DFT results

compound & space group & system & theory & static permittivity, as AMSET was given it & polar phonon's effective energy [meV] \\
\hline
CuScTe$_4$Tl$_2$Zn & R3m & temperature: 600, bands: hse06, carriers: holes, doping: 19 & phonons at Γ and the response to a field (r²SCAN) & 22.6 & 14 \\
CaLa$_2$Te$_4$ & I-42d & - & phonons at Γ and the response to a field (r²SCAN+rVV10) & 21.6 & 20 \\